Computed values

Calculations on Sr3Ca4Mg (P4/mmm) with DFT-r2SCAN yield a L* of 89, a CIELAB red-green coordinate a* of -2, a CIELAB b* of 12 and a C* value in CIELAB color space of 13.
Calculations on Pt₅NiMg₄ (P4/mmm, no. 123) with DFT-r2SCAN yield a L* of 82, a CIELAB red-green coordinate a* of 2, a CIELAB b* of 4 and a C* value in CIELAB color space of 4.
Calculations on In₂Pt₂IrSc₅ (P4/mbm, no. 127) with DFT-r2SCAN yield a L* of 79, a CIELAB red-green coordinate a* of 1, a CIELAB b* of 4 and a C* value in CIELAB color space of 4.
With DFT-r2SCAN, we obtain for PdSrP (I4₁md, no. 109) a L* of 73, a CIELAB red-green coordinate a* of -2, a CIELAB b* of 13 and a C* value in CIELAB color space of 13.
Calculations on TaTi₂Sc₃N₆ (C2/m, no. 12) with DFT-r2SCAN yield a L* of 74, a CIELAB red-green coordinate a* of 13, a CIELAB b* of 42 and a C* value in CIELAB color space of 44.
With DFT-r2SCAN, we obtain for PtYSi (I4₁md, no. 109) a L* of 78, a CIELAB red-green coordinate a* of -2, a CIELAB b* of 17 and a C* value in CIELAB color space of 17.
Calculations on GaCr₃ (Fm3̄m, no. 225) with DFT-r2SCAN yield a L* of 73, a CIELAB red-green coordinate a* of 2, a CIELAB b* of -6 and a C* value in CIELAB color space of 6.
Calculations on Sc₂Si₃ (Fdd2, no. 43) with DFT-r2SCAN yield a L* of 80, a CIELAB red-green coordinate a* of -1, a CIELAB b* of 2 and a C* value in CIELAB color space of 2.
With DFT-r2SCAN, we obtain for Al₂Au₅Ag₂ (C2/m, no. 12) a L* of 89, a CIELAB red-green coordinate a* of -2, a CIELAB b* of 7 and a C* value in CIELAB color space of 8.
With DFT-r2SCAN, we obtain for PtNi₂Fe₅ (I4/mmm, no. 139) a L* of 82, a CIELAB red-green coordinate a* of -1, a CIELAB b* of 4 and a C* value in CIELAB color space of 4.
With DFT-r2SCAN, we obtain for InPdNb₂ (Pmma, no. 51) a L* of 79, a CIELAB red-green coordinate a* of 1, a CIELAB b* of 0.00 and a C* value in CIELAB color space of 1.
With DFT-r2SCAN, we obtain for Sn₂Ga₃AgCa₃ (P6̄2m, no. 189) a L* of 84, a CIELAB red-green coordinate a* of 0.00, a CIELAB b* of 7 and a C* value in CIELAB color space of 7.
With DFT-r2SCAN, we obtain for HfNiGa (P-62m) a L* of 79, a CIELAB red-green coordinate a* of -1, a CIELAB b* of 1 and a C* value in CIELAB color space of 1.
With DFT-r2SCAN, we obtain for AlInAg₂ (C2/m, no. 12) a L* of 90, a CIELAB red-green coordinate a* of 0.00, a CIELAB b* of -1 and a C* value in CIELAB color space of 1.
With DFT-r2SCAN, we obtain for Sn₃BiBa₄O₁₂ (Im3̄m, no. 229) a L* of 43, a CIELAB red-green coordinate a* of 6, a CIELAB b* of -7 and a C* value in CIELAB color space of 9.
With DFT-r2SCAN, we obtain for Rh₅CaAs₂ (Immm, no. 71) a L* of 80, a CIELAB red-green coordinate a* of -2, a CIELAB b* of 3 and a C* value in CIELAB color space of 3.
Calculations on CoFe₄Nb (F4̄3m, no. 216) with DFT-r2SCAN yield a L* of 82, a CIELAB red-green coordinate a* of 0.00, a CIELAB b* of 8 and a C* value in CIELAB color space of 8.
Calculations on Sn₃InIr (Pmma, no. 51) with DFT-r2SCAN yield a L* of 79, a CIELAB red-green coordinate a* of -1, a CIELAB b* of 3 and a C* value in CIELAB color space of 3.
With DFT-r2SCAN, we obtain for La5Y2In (Fmm2) a L* of 85, a CIELAB red-green coordinate a* of -1, a CIELAB b* of 2 and a C* value in CIELAB color space of 2.
Calculations on Cu₂MgCa₂ (C2/c, no. 15) with DFT-r2SCAN yield a L* of 90, a CIELAB red-green coordinate a* of -3, a CIELAB b* of 9 and a C* value in CIELAB color space of 9.
With DFT-r2SCAN, we obtain for Pd₈Nb₂Ge (Immm, no. 71) a L* of 81, a CIELAB red-green coordinate a* of -1, a CIELAB b* of 0.00 and a C* value in CIELAB color space of 1.
With DFT-r2SCAN, we obtain for Sn₃Pd₄LaSr₂ (P4̄m2, no. 115) a L* of 75, a CIELAB red-green coordinate a* of -2, a CIELAB b* of 6 and a C* value in CIELAB color space of 7.
Calculations on Hf4GeC2As (P-6m2) with DFT-r2SCAN yield a L* of 76, a CIELAB red-green coordinate a* of 4, a CIELAB b* of 3 and a C* value in CIELAB color space of 5.
With DFT-r2SCAN, we obtain for Ba3Mg2 (P-3m1) a L* of 73, a CIELAB red-green coordinate a* of -3, a CIELAB b* of -2 and a C* value in CIELAB color space of 3.
With DFT-r2SCAN, we obtain for SnIr₄Ca₂Ge₃ (P4̄m2, no. 115) a L* of 78, a CIELAB red-green coordinate a* of 2, a CIELAB b* of 3 and a C* value in CIELAB color space of 4.
With DFT-r2SCAN, we obtain for PbRhCeH₂ (P6₃/mmc, no. 194) a L* of 64, a CIELAB red-green coordinate a* of 1, a CIELAB b* of -9 and a C* value in CIELAB color space of 9.
With DFT-r2SCAN, we obtain for Ga₄Ru₂NiSc (R3̄m, no. 166) a L* of 80, a CIELAB red-green coordinate a* of -1, a CIELAB b* of 0.00 and a C* value in CIELAB color space of 1.
With DFT-r2SCAN, we obtain for Ga₅Rh₉Y₄ (R3̄m, no. 166) a L* of 84, a CIELAB red-green coordinate a* of -2, a CIELAB b* of 10 and a C* value in CIELAB color space of 10.
With DFT-r2SCAN, we obtain for Mg6RuZn12 (R-3) a L* of 88, a CIELAB red-green coordinate a* of -1, a CIELAB b* of 2 and a C* value in CIELAB color space of 2.
With DFT-r2SCAN, we obtain for Al₃Mo₂Ti₄ (C2/m, no. 12) a L* of 79, a CIELAB red-green coordinate a* of 2, a CIELAB b* of 3 and a C* value in CIELAB color space of 4.
With DFT-r2SCAN, we obtain for MnB₂ (Pmmn, no. 59) a L* of 73, a CIELAB red-green coordinate a* of 1, a CIELAB b* of 0.00 and a C* value in CIELAB color space of 1.
With DFT-r2SCAN, we obtain for Tl₂Pd₃Sr (P6/mmm, no. 191) a L* of 82, a CIELAB red-green coordinate a* of -4, a CIELAB b* of 7 and a C* value in CIELAB color space of 8.